Compound, Space group, Functional, Bulk modulus B_0 [GPa]
NaBaAu3Sb2, R-3m, r2SCAN+rVV10, 32